First-principles data

gaseous SnMe2(NH2)2 by PBE0-D3(BJ) => Sn-C distance (centre to ligand) 2.131 Å, Sn-N distance (centre to ligand) 2.045 Å, intrinsic atomic orbital charge on the central Sn 1.38 e, Bader charge on the central Sn 1.88 e
CH3C(CH3)NH/Mo(110) adsorption system by RPBE//rev-vdW-DF2 (remark: the same calculation in rev-vdW-DF2 missed its lab check on binding energies) => harmonic free energy of adsorption at 10 Pa (200 °C) 0.53 eV, harmonic free energy of adsorption at 10 Pa (300 °C) 0.82 eV, harmonic free energy of adsorption at 10 Pa (400 °C) 1.10 eV
tetragonal TaMoN (#129) by RPBE + Boltzmann transport (remark: the same calculation in r2SCAN missed its lab check; the phonons aren't converged; the lattice has imaginary phonons at 295 K in one or more functionals) => phonon-limited resistivity at 373 K (along a) 12.6 μΩ cm, phonon-limited resistivity at 373 K (along c) 82.7 μΩ cm, phonon-limited resistivity at 373 K (averaged over directions) 17.6 μΩ cm
gaseous Co(CO)(NO)(OH2), name: aqua(carbonyl)(nitrosyl)cobalt by binary-encounter-Bethe (BEB) theory on Hartree-Fock orbitals with an ωB97M-V threshold (remark: not checked against measurements; its ionization threshold is unsure; Hartree-Fock's electronic state may differ from DFT's; spin-contaminated) => total electron-impact ionization cross section at 50 eV 9.20 Å², total electron-impact ionization cross section at 70 eV 10.5 Å², total electron-impact ionization cross section at 100 eV 11.0 Å², total electron-impact ionization cross section at 200 eV 9.88 Å², total electron-impact ionization cross section at 500 eV 6.52 Å², total electron-impact ionization cross section at 1000 eV 4.17 Å²
a free-standing (001) film of 6 cation layers cut from polar orthorhombic (Pca21) ZrO2, polar axis c, with 1 × (3 O replaced by 2 N) on each face per 27 Å² cell, faces named by its polarization as cut by r2SCAN+rVV10 (remark: not checked against measurements; the film left that phase as it relaxed, and what it became depends on the search; rough, as the bare film leaves this phase) => energy change from the bare film (per 3 O replaced by 2 N, taking up NH3 and giving off H2O, negative if favorable) 5.424 eV
the gas-phase dissociative ionization e⁻ + Hf(tBu)Cl3 → HfCl3 + tBu⁺ + 2 e⁻ by B2GP-PLYP-D3(BJ)//ωB97X-D3(BJ) (remark: not checked against measurements) => thermochemical threshold energy at 0 K 9.78 eV
gas-phase reaction ZnBr2 + HF → ZnFBr + HBr by transition-state theory on PBE0-D3(BJ) (remark: not checked against measurements; the saddle lies below the separated products; the barrier from the reactants' complex may be much higher) => log10 of the rate per molecule in s⁻¹ under 100 Pa of the co-reactant (200 °C) -1.5, log10 of the rate per molecule in s⁻¹ under 100 Pa of the co-reactant (300 °C) -0.3, log10 of the rate per molecule in s⁻¹ under 100 Pa of the co-reactant (400 °C) 0.4
a shorted capacitor of tetragonal (P4mm) BaTiO3 (001) between Au(001) electrodes, 17 cation planes thick, ending in TiO2, fcc Au strained to fit the film, abrupt single-domain model by r2SCAN+rVV10 (remark: not checked against measurements; sensitive to the k-mesh; carriers spilled into the film in r2SCAN+rVV10, so barriers and fields reflect a pinned band edge, not the interface) => out-of-plane electric field in the film (negative if it opposes the polarization) -0.5 MV/cm